DFT results

YSc2N3 (P-3m1), -0.5% biaxial strain in the (0001) plane by SevenNet-l3i5 (machine-learned potential) => V/N 13 Å^3/atom
Sn2Cs2Cl3I3 (#47) by PBE => density 3.813 g/cc, mean distance to the closest neighbouring atom 3.157 Å, length of lattice vector a 5.589 Å, b lattice parameter 6.088 Å, lattice constant c 12.68 Å, average Sn-site bond length (6 nearest neighbors) 3.002 Å
BiLi7O6 (#146) by revPBE => computed band gap Eg 2.1 eV
Janus SnSSe by PBE+D3(BJ) => V/N 24 Å^3/atom
ReSTe (#160) by AM05 => computed band gap Eg 0.0 eV
Ta2NbVSi2 (#38), P = 6 GPa by r2SCAN => V/N 15 Å^3/atom
Ti2ZrBa3O9 (#123), shear strain of +4.5% between the [100] and [001] directions by PET-OMat-S (machine-learned potential) => strain energy 9.059 meV/atom, shear stress component 4.673 GPa
Cu2Sc3GaO8 (R-3m), +3% biaxial strain in the (11-20) plane, other dimensions held by PBE => largest atomic spin magnetic moment 0.579 μB, average in-plane stress (σxx + σyy)/2 (tensile > 0) 6.941 GPa
hcp Co (P63/mmc) by PBEsol (remark: doubtful) => average electron speed at the Fermi level 3.473 10⁵ m/s
CrLiS2 (#12), biaxially strained by +1.6% in the (001) plane by PBEsol => length of lattice vector a 5.913 Å, b lattice parameter 3.497 Å, lattice constant c 5.901 Å, density 3.349 g/cc, mean distance to the closest neighbouring atom 2.432 Å, shortest S nearest-neighbour distance 2.391 Å [lab value: unstrained CrLiS2 (ordered NiAs type, P-3m1): density = 3.26 g/cm³ (X-ray density, X-ray diffraction)]
Hf7Sr2O16 (#148), ε_biax = -2.25% in the (0001) plane, all other strains zero by PBE => mean distance to the closest neighbouring atom 2.093 Å, shortest Hf nearest-neighbour distance 2.022 Å, distance from Hf to its farthest first-shell neighbor 2.274 Å
Ge2HfSnO6 (#123) by PBE (remark: doubtful) => hole effective mass mh* harmonically averaged over directions 1.640 m_0
Nb2ScLaO8 (#82), [001] axis strained uniaxially by +1.5% by mBJ (remark: doubtful) => hole effective mass mh* harmonically averaged over directions 2.019 m_0
Ag6CuLiO4 (#5) by MACE-MPA-0+D3(BJ) (machine-learned potential) => Hill shear modulus 20.13 GPa, Young's modulus (Voigt–Reuss–Hill average) 56.24 GPa, polycrystalline Poisson's ratio ν (Hill average) 0.397, longitudinal acoustic velocity (polycrystalline average) 3.920 km/s, transverse acoustic velocity vT in polycrystalline form 1.618 km/s, θD from the mean sound velocity 225.8 K
WLa2S6 (#148) by PBE => formation enthalpy -1.3 eV per atom
Bi3AsSe3Te3, sheet by HSE06 (remark: doubtful) => CBM depth below vacuum 4.7 eV